Within r2SCAN, monoclinic La3Pt2Ge4 in C2/m, No. 12 is found to have a colour CIELAB (L*) of 75, a colour CIELAB (a*) of 0.00, a colour CIELAB (b*) of 4 and a colour CIELAB (C*) of 4. Within r2SCAN, tetragonal ordered Ba0.25Sr0.75Mg in P4/mmm, No. 123 is found to have a colour CIELAB (L*) of 81, a colour CIELAB (a*) of -5, a colour CIELAB (b*) of 1 and a colour CIELAB (C*) of 6. Within r2SCAN, monoclinic Au4In3Sn3 in Cm, No. 8 is found to have a colour CIELAB (L*) of 90, a colour CIELAB (a*) of 1, a colour CIELAB (b*) of 2 and a colour CIELAB (C*) of 2. Within r2SCAN, orthorhombic La2Au3In in Fmmm, No. 69 is found to have a colour CIELAB (L*) of 79, a colour CIELAB (a*) of -2, a colour CIELAB (b*) of 14 and a colour CIELAB (C*) of 14. orthorhombic Sr3Ni2 in Cmmm, No. 65 was studied in r2SCAN, where its colour CIELAB (L*) equals 76, its colour CIELAB (a*) equals 0.00, its colour CIELAB (b*) equals -2 and its colour CIELAB (C*) equals 2. Within r2SCAN, tetragonal MgTa4Pt5 in P4/mmm, No. 123 is found to have a colour CIELAB (L*) of 82, a colour CIELAB (a*) of 1, a colour CIELAB (b*) of 4 and a colour CIELAB (C*) of 4. tetragonal SrIr2Sn2 in P4/nmm, No. 129 was studied in r2SCAN, where its colour CIELAB (L*) equals 79, its colour CIELAB (a*) equals -1, its colour CIELAB (b*) equals 7 and its colour CIELAB (C*) equals 7. Within r2SCAN, orthorhombic YFeRu in Imma, No. 74 is found to have a colour CIELAB (L*) of 81, a colour CIELAB (a*) of 0.00, a colour CIELAB (b*) of 2 and a colour CIELAB (C*) of 2. Within r2SCAN, tetragonal Y3ZrPd12 in P4/mmm, No. 123 is found to have a colour CIELAB (L*) of 79, a colour CIELAB (a*) of 0.00, a colour CIELAB (b*) of -3 and a colour CIELAB (C*) of 3. Within r2SCAN, type-I clathrate Na4Si23 is found to have a colour CIELAB (L*) of 65, a colour CIELAB (a*) of -4, a colour CIELAB (b*) of -9 and a colour CIELAB (C*) of 10. Within r2SCAN, tetragonal Y5Ru2Rh in I4/mcm, No. 140 is found to have a colour CIELAB (L*) of 78, a colour CIELAB (a*) of 2, a colour CIELAB (b*) of -2 and a colour CIELAB (C*) of 2. orthorhombic CaRhPtAl5 in Imm2, No. 44 was studied in r2SCAN, where its colour CIELAB (L*) equals 79, its colour CIELAB (a*) equals 2, its colour CIELAB (b*) equals 2 and its colour CIELAB (C*) equals 3. orthorhombic Zr6Co2Ag in Immm, No. 71 was studied in r2SCAN, where its colour CIELAB (L*) equals 79, its colour CIELAB (a*) equals 1, its colour CIELAB (b*) equals 2 and its colour CIELAB (C*) equals 2. Within r2SCAN, rhombohedral Pt3ZnB in R-3m, No. 166 is found to have a colour CIELAB (L*) of 81, a colour CIELAB (a*) of 0.00, a colour CIELAB (b*) of 0.00 and a colour CIELAB (C*) of 0.00. tetragonal Mg4PdGa in I422, No. 97 was studied in r2SCAN, where its colour CIELAB (L*) equals 90, its colour CIELAB (a*) equals -1, its colour CIELAB (b*) equals 4 and its colour CIELAB (C*) equals 4. monoclinic BaIr2P2 in C2/c, No. 15 was studied in r2SCAN, where its colour CIELAB (L*) equals 71, its colour CIELAB (a*) equals 4, its colour CIELAB (b*) equals 5 and its colour CIELAB (C*) equals 6. orthorhombic Ca5Ga6 in Cmmm, No. 65 was studied in r2SCAN, where its colour CIELAB (L*) equals 76, its colour CIELAB (a*) equals 2, its colour CIELAB (b*) equals 6 and its colour CIELAB (C*) equals 7. Ca2Mg2Cu in Cmc21 was studied in r2SCAN, where its colour CIELAB (L*) equals 90, its colour CIELAB (a*) equals -3, its colour CIELAB (b*) equals 7 and its colour CIELAB (C*) equals 7. triclinic Mg3ZnGa in P1, No. 1 was studied in r2SCAN, where its colour CIELAB (L*) equals 92, its colour CIELAB (a*) equals 1, its colour CIELAB (b*) equals -1 and its colour CIELAB (C*) equals 1. Ba2AuGa in P21/m was studied in r2SCAN, where its colour CIELAB (L*) equals 75, its colour CIELAB (a*) equals 0.00, its colour CIELAB (b*) equals 6 and its colour CIELAB (C*) equals 6. NiRhIr in I4mm was studied in r2SCAN, where its colour CIELAB (L*) equals 90, its colour CIELAB (a*) equals 0.00, its colour CIELAB (b*) equals 1 and its colour CIELAB (C*) equals 1. tetragonal Y4ScAl5 in P4/mmm, No. 123 was studied in r2SCAN, where its colour CIELAB (L*) equals 82, its colour CIELAB (a*) equals 0.00, its colour CIELAB (b*) equals 3 and its colour CIELAB (C*) equals 3. monoclinic Ca2Ir3Si5 in C2/c, No. 15 was studied in r2SCAN, where its colour CIELAB (L*) equals 72, its colour CIELAB (a*) equals 3, its colour CIELAB (b*) equals 6 and its colour CIELAB (C*) equals 7. CaMnNiAs2 in I-4m2 was studied in r2SCAN, where its colour CIELAB (L*) equals 68, its colour CIELAB (a*) equals 6, its colour CIELAB (b*) equals -2 and its colour CIELAB (C*) equals 6. tetragonal Ir2CuGa2 in P4/mbm, No. 127 was studied in r2SCAN, where its colour CIELAB (L*) equals 81, its colour CIELAB (a*) equals -3, its colour CIELAB (b*) equals 11 and its colour CIELAB (C*) equals 11. La2GeSb in Cmcm was studied in r2SCAN+rVV10, where its colour CIELAB (L*) equals 70, its colour CIELAB (a*) equals 1, its colour CIELAB (b*) equals -2 and its colour CIELAB (C*) equals 2. hexagonal Nd3MnBi5 in P6_3/mcm, No. 193 was studied in r2SCAN+rVV10, where its colour CIELAB (L*) equals 78, its colour CIELAB (a*) equals -1, its colour CIELAB (b*) equals 2 and its colour CIELAB (C*) equals 2. Within r2SCAN, orthorhombic rhodium diarsenide (RhAs2) in Pnnm, No. 58 is found to have a colour CIELAB (L*) of 72, a colour CIELAB (a*) of 2, a colour CIELAB (b*) of -2 and a colour CIELAB (C*) of 3. VRuIr2 in Ama2 was studied in r2SCAN, where its colour CIELAB (L*) equals 85, its colour CIELAB (a*) equals -1, its colour CIELAB (b*) equals -4 and its colour CIELAB (C*) equals 4. Within r2SCAN, YbCd2 in P63/mmc is found to have a colour CIELAB (L*) of 87, a colour CIELAB (a*) of -2, a colour CIELAB (b*) of 3 and a colour CIELAB (C*) of 4. Within r2SCAN, orthorhombic Ti3NiIr2InAl2 in Amm2, No. 38 is found to have a colour CIELAB (L*) of 78, a colour CIELAB (a*) of 3, a colour CIELAB (b*) of 0.00 and a colour CIELAB (C*) of 3. Within r2SCAN, orthorhombic MnAu4 in Immm, No. 71 is found to have a colour CIELAB (L*) of 77, a colour CIELAB (a*) of 4, a colour CIELAB (b*) of 1 and a colour CIELAB (C*) of 4.